β-Si3N4(0001) with 6.0 NH2/nm² and 6.0 NH/nm², loss peak (mostly the N-H stretch of weakly hydrogen-bonded NH bonded to two Si) in the infrared difference spectrum (after less before, reacting groups only, field normal to the surface, 20 cm-1 line width) of the step N-H* + Si(nPr)Cl3 → N-Si(nPr)Cl2* + HCl, 1.5 nm² cell | r2SCAN+rVV10 (remark: not checked against measurements; the product may have lower forms) | equivalent single-line IR intensity of the bleach (peak-height basis, per cell) 22 km/mol
AlSb (F-43m), C atom occupying a Sb lattice site (C_Sb), with the pure elements as reservoirs | r2SCAN+rVV10 with HSE06 band edges (remark: not checked against measurements) | formation energy with the Fermi level at midgap 1.66 eV | ground-state defect charge for EF − EV = Eg/2 -1 e
dissociation of HfCl3* into HfCl2* and Cl* on the Si-terminated HfSi(210) surface (lattice parameters b < c < a) | harmonic transition-state theory on RPBE//rev-vdW-DF2 | 200 °C forward rate constant, log10(k/s⁻¹) 1.0 | 300 °C forward rate constant, log10(k/s⁻¹) 3.0 | 400 °C forward rate constant, log10(k/s⁻¹) 4.4 | log10 of the reverse reaction rate per site in s⁻¹ at unit coverages and 300 °C 8.4
amorphous mixed oxide of indium, gallium and zinc in the atomic proportions 5:1:3, O atom (bonded to 4 In; 3.03 Å from the defect) at interstitial H (charge -1; as a hydroxyl; nearest metals Ga at 2.4 Å, Ga at 2.6 Å, Zn at 2.6 Å, In at 2.7 Å and In at 2.8 Å) | r2SCAN (remark: such values missed their lab check; a learned potential made the glass; it may ionize in a larger cell; metals trap two of the electrons, and in HSE06 such forms are almost never as stable as charge +1; includes a lasting rearrangement of the glass; the sign means little, as η is near 1) | ¹⁷O quadrupole coupling C_Q (eQV_zz/h) 1.46 MHz | η (EFG) 0.97
zincblende Al0.67Sc0.33N with 12.5% Si and 4.17% charge-compensating vacancies on the cation sublattice, stress-free, one quasi-random Al24Sc16Si6N48 cell | HSE06 on r2SCAN+rVV10 geometries (remark: not checked against measurements) | valence-band maximum relative to that of the wurtzite phase, aligned at the anions -0.12 eV | shift of the conduction band minimum from its wurtzite-phase value, referenced to the anions -0.68 eV
Si2CN4 (Aea2), interstitial Li | r2SCAN | shortest Li–N bond length, q = +1 2.18 Å
amorphous In-Ga-Zn oxide (In:Ga:Zn = 10:1:1), In atom (bonded to 5 O; 2.56 Å from the defect) at an O vacancy (charge +2; the missing O was bonded to 4 In; nearest metals In at 2.2 Å, In at 2.5 Å, In at 2.6 Å, In at 2.6 Å and In at 3.7 Å) | r2SCAN (remark: such values missed their lab check, which had only other elements; a learned potential made the glass) | ¹¹⁵In nuclear quadrupole coupling constant (C_Q) -184 MHz | η (EFG) 0.62
α-cristobalite SiO2(101) surface with 4.9 single silanol groups/nm², reaction O-GaMe2* + NH2 → O-GaMe(CH2)* + NH3 (hydrogen abstraction by a radical; following O-H* + GaMe3 → O-GaMe2* + CH4; the grafted Ga is bonded to one O and one OH of the surface), 1.63 nm² cell | RPBE//r2SCAN+rVV10 (remark: not checked against measurements; no other adsorption site was searched) | reactant Ead (negative for exothermic adsorption) -0.24 eV
RuAl (Pm-3m), fluorine trapped by the ruthenium vacancy, F next to 2 Al and 2 Ru, including the vacancy's formation, F taken from F2 gas, removed Ru referred to the pure element | r2SCAN (remark: not checked against measurements) | solution energy without ZPE correction -0.31 eV | dissolution energy including zero-point vibrational energy -0.30 eV
hydroxylated monoclinic ZrO2(-111), with 4.5 bridging OH per nm², S atom (in C4H9S; bonded to C, and to Zr of the surface; accepting an H bond from O) of reacted BuSH (split into C4H9S (on Zr) and H (on O)), coverage 0.75 per nm² | r2SCAN+rVV10 (remark: other products may be lower) | bonded S–C distance 1.83 Å | interatomic distance of the S-Zr bond (adsorbate to substrate) 2.67 Å | r(H···A) as hydrogen-bond acceptor from O–H 1.97 Å | z − z(top heavy atom of the adsorbate-free surface) 1.4 Å
CHCCHCHC adsorbed on Ir(111) | rev-vdW-DF2 | net Bader charge of the adsorbate -0.50 e | Δφ on adsorption at 1.03 nm² per adsorbate -0.88 eV | highest unscaled harmonic adsorbate frequency ω_max 3094 1/cm
SiI4* dissociation to SiI3* + I* at the (321) surface of molybdenum | RPBE//rev-vdW-DF2 (remark: it probably has a faster way to split; no saddle, as the path falls straight to the products; a reactant or product has no intact minimum; further bonds break past the saddle) | highest energy on the proposed pathway, relative to the vapor-phase reactant -3.37 eV
monoclinic HfO2 (P21/c), Au on Hf's site, net spin 1 μB at charge +2 and 0 μB at charge +1 | DD-r2SCAN (remark: such values missed their lab check) | ħω_eff, charge state q = +2, along the +2/+1 configuration coordinate 27 meV | reorganisation energy λ for q = +1, starting at the q = +2 equilibrium geometry 1.26 eV | Huang–Rhys factor on the q = +1 potential energy surface, starting from the q = +2 structure 36 | ħω_eff, charge state q = +1, along the +2/+1 configuration coordinate 30 meV | emission linewidth at 0 K for electron capture by the +2 charge state 0.53 eV
CICO on the (0001) surface of ruthenium | rev-vdW-DF2 (remark: this method missed its lab check; some starts fell apart, so it may be short-lived) | formation energy referenced to gas-phase H2O, CH4, HI and H2 5.38 eV
a-TiO2 (4.1 OH/nm²), reaction Ru(cymene)(chd) → Ru(cymene)* + chd (Ru(cymene)(chd) = (1,3-cyclohexadiene)(p-cymene)ruthenium), 1.46 nm² cell | optB88-vdW//r2SCAN+rVV10 (remark: not checked against measurements; one patch of a glass that a learned potential made) | E(adsorbed products) − E(separated reactants) -0.27 eV | ΔE, separated reactants → separated products 0.72 eV | E_des of the gaseous product 0.99 eV
isolated Br⁰–I⁰ atom pair, lowest electronic state found, relative to the separate atoms | scalar-relativistic ωB97M-V (remark: not checked against measurements) | interaction energy at a separation of 0.7 Å 928.9 eV | interaction energy at a separation of 0.8 Å 565.4 eV | interaction energy at a separation of 0.9 Å 352.9 eV | interaction energy at a separation of 1 Å 228.9 eV | interaction energy at a separation of 1.1 Å 153.0 eV | interaction energy at a separation of 1.2 Å 103.8 eV